DFT results

Q: What does PET-OMat-S (machine-learned potential) give for tetragonal NbZn$_{2}$Ga in P4/mmm (-1.5% [100] uniaxial strain)?
A: The energy relative to the unstrained cell is 1.937 meV/atom and the uniaxial stress, positive in tension is -2.629 GPa.

Task: estimate the PBEsol result for trigonal KNaTiF$_{6}$ in P312 (+3% biaxial strain in (10-10), no Poisson relaxation).
Answer: energy relative to the unstrained cell 4.237 meV/atom and mean in-plane stress, positive in tension 1.259 GPa

Q: What does Stillinger-Weber (force field) give for rhombohedral Cd$_{4}$S$_{2}$SeTe in R3m (+1.5% [1-100] uniaxial strain)?
A: The energy relative to the unstrained cell is 1.447 meV/atom and the uniaxial stress, positive in tension is 1.128 GPa.

Task: estimate the MACE-MPA-0 (machine-learned potential) result for orthorhombic SrPbHf$_{2}$O$_{6}$ in Imm2 (+1% [001] uniaxial strain).
Answer: energy relative to the unstrained cell 0.940 meV/atom and uniaxial stress, positive in tension 2.127 GPa

Q: What does PET-OMat-S (machine-learned potential) give for hexagonal Ni$_{6}$Ge$_{2}$Si in P-62m (under biaxial strain of -2% in the (0001) plane)?
A: The energy relative to the unstrained cell is -0.180 meV/atom and the mean in-plane stress, positive in tension is 0.060 GPa.

Task: estimate the Stillinger-Weber (force field) result for monoclinic Cd$_{2}$Hg$_{2}$SeS$_{2}$Te in Pm (+2% [010] uniaxial strain, lateral dimensions fixed).
Answer: energy relative to the unstrained cell 2.836 meV/atom and uniaxial stress, positive in tension 1.628 GPa

Q: What does PET-OMat-S+D3(BJ) (machine-learned potential) give for tetragonal Na$_{2}$LiTaS$_{4}$ in P-42m (-1% [100] uniaxial strain)?
A: The energy relative to the unstrained cell is 0.278 meV/atom and the uniaxial stress, positive in tension is -0.273 GPa.

Task: estimate the r2SCAN result for tetragonal ordered Mg$_{0.5}$Zn$_{0.5}$O in P-4m2 (-1% [001] uniaxial strain).
Answer: energy relative to the unstrained cell 0.116 meV/atom and uniaxial stress, positive in tension -0.654 GPa

Q: What does r²SCAN+rVV10 give for spinel CdIn2O4 in Fd-3m (-2.4% biaxial strain in the (111) plane)?
A: The energy relative to the unstrained cell is 12.47 meV/atom and the mean in-plane stress, positive in tension is -6.146 GPa.

Task: estimate the PET-MAD-S 1.6+D3(BJ) (machine-learned potential) result for tetragonal AgCuHgGeSe$_{4}$ in I-4 (under biaxial strain of +1% in the (100) plane).
Answer: energy relative to the unstrained cell 0.663 meV/atom and mean in-plane stress, positive in tension 0.440 GPa

Task: estimate the LDA result for tetragonal SiTe$_{2}$ in I-42d (-0.8% [001] uniaxial strain) (remark: doubtful: it relaxed to a cell whose proportions differ from the given one's by over 8%).
Answer: energy relative to the unstrained cell -0.045 meV/atom and uniaxial stress, positive in tension -0.017 GPa

Task: estimate the PBEsol result for trigonal Ga$_{2}$AlAs$_{3}$ in P3m1 (under biaxial strain of +2.4% in the (0001) plane).
Answer: energy relative to the unstrained cell 12.69 meV/atom and mean in-plane stress, positive in tension 3.577 GPa

Q: What does MACE-MPA-0 (machine-learned potential) give for LaBiO2Se in P21/m (-3% uniaxial strain along [001])?
A: The energy relative to the unstrained cell is 5.617 meV/atom and the uniaxial stress, positive in tension is -2.790 GPa.

Task: estimate the PET-OMat-S+D3(BJ) (machine-learned potential) result for AlTe in R-3m (+1.5% biaxial strain in the (0001) plane).
Answer: energy relative to the unstrained cell 3.474 meV/atom and mean in-plane stress, positive in tension 1.188 GPa

Task: estimate the SG4 result for orthorhombic Cs$_{2}$Pb$_{2}$I$_{2}$Cl$_{3}$Br in Amm2 (applied [100]–[001] shear of +1.8%).
Answer: energy relative to the unstrained cell 0.160 meV/atom and shear stress 0.076 GPa

Q: What does r²SCAN+D3(BJ) give for tetragonal NaMg$_{2}$AlS$_{4}$ in I-42m (under biaxial strain of +1.2% in the (100) plane)?
A: The energy relative to the unstrained cell is 1.298 meV/atom and the mean in-plane stress, positive in tension is 0.769 GPa.

Task: estimate the r²SCAN+rVV10 result for ScMoN3 in Ama2 (+4.5% biaxial strain in the (100) plane, other dimensions held).
Answer: energy relative to the unstrained cell 41.50 meV/atom and mean in-plane stress, positive in tension 9.921 GPa

Task: estimate the vdW-DF2 result for cubic Si in Ia-3 (under biaxial strain of +0.5% in the (111) plane).
Answer: energy relative to the unstrained cell 0.536 meV/atom and mean in-plane stress, positive in tension 0.829 GPa

Q: What does PBEsol give for trigonal Al$_{2}$WO$_{6}$ in P-31m (-3.6% biaxial strain in (0001), no Poisson relaxation)?
A: The energy relative to the unstrained cell is 49.48 meV/atom and the mean in-plane stress, positive in tension is -25.52 GPa.

Q: What does PBEsol+D3 give for LiZnP in F-43m (-3% biaxial strain in the (111) plane, other dimensions held)?
A: The energy relative to the unstrained cell is 16.62 meV/atom and the mean in-plane stress, positive in tension is -6.337 GPa.

Q: What does PBEsol give for orthorhombic B$_{3}$P$_{2}$Sb in Imm2 (+3.6% [100] uniaxial strain, lateral dimensions fixed)?
A: The energy relative to the unstrained cell is 16.33 meV/atom and the uniaxial stress, positive in tension is 10.51 GPa.

Q: What does vdW-DF2 give for PbCl2 in P21/m (+0.5% biaxial strain in the (100) plane)?
A: The energy relative to the unstrained cell is 0.163 meV/atom and the mean in-plane stress, positive in tension is 0.149 GPa.

Q: What does r²SCAN+D3(BJ)-ATM give for tetragonal Ca$_{4}$AsSeSCl in I-4m2 (+1% [100] uniaxial strain)?
A: The energy relative to the unstrained cell is 0.874 meV/atom and the uniaxial stress, positive in tension is 1.111 GPa.

Q: What does r2SCAN give for ZrSiO4 in I41/amd (+1.5% biaxial strain in the (110) plane)?
A: The energy relative to the unstrained cell is 4.988 meV/atom and the mean in-plane stress, positive in tension is 4.820 GPa.

Task: estimate the PET-OMat-S (machine-learned potential) result for tetragonal Mg$_{4}$Zn$_{3}$O$_{7}$ in I4/mmm (-4.5% biaxial strain in (001), no Poisson relaxation).
Answer: energy relative to the unstrained cell 53.66 meV/atom and mean in-plane stress, positive in tension -21.96 GPa

Task: estimate the r²SCAN+D4 result for antifluorite Mg$_{2}$C (under biaxial strain of +1.5% in the (001) plane).
Answer: energy relative to the unstrained cell 5.392 meV/atom and mean in-plane stress, positive in tension 4.227 GPa

Q: What does PBEsol give for orthorhombic MgAl$_{2}$O$_{4}$ in Cmcm (+0.75% [100] uniaxial strain)?
A: The energy relative to the unstrained cell is 0.679 meV/atom and the uniaxial stress, positive in tension is 3.356 GPa.

Q: What does PET-OMat-S (machine-learned potential) give for rhombohedral Mg$_{4}$ZnS$_{3}$Se$_{2}$ in R3m (under biaxial strain of -0.5% in the (0001) plane)?
A: The energy relative to the unstrained cell is 0.383 meV/atom and the mean in-plane stress, positive in tension is -0.509 GPa.

Q: What does vdW-DF3-opt2 give for tetragonal AgSc$_{2}$AsSe$_{2}$ in I-4m2 (+3% [100] uniaxial strain)?
A: The energy relative to the unstrained cell is 1.679 meV/atom and the uniaxial stress, positive in tension is 0.629 GPa.

Task: estimate the r2SCAN result for tetragonal GeS$_{2}$ in I-42d (+2.4% [110] uniaxial strain).
Answer: energy relative to the unstrained cell 0.713 meV/atom and uniaxial stress, positive in tension 0.494 GPa

Task: estimate the r2SCAN result for Mg₂Cd₄TeSSe₄ in C2/m (-2.25% biaxial strain in (001), no Poisson relaxation).
Answer: energy relative to the unstrained cell 11.59 meV/atom and mean in-plane stress, positive in tension -3.851 GPa

Q: What does r²SCAN+D3(BJ) give for Hf3PtSe8 in P-3m1 (+1.6% biaxial strain in the (0001) plane)?
A: The energy relative to the unstrained cell is 5.895 meV/atom and the mean in-plane stress, positive in tension is 2.380 GPa.